- Cd5ZnTe2S2Se2 [#8]: DFT (PBEsol) ΔEf -0.51 eV per atom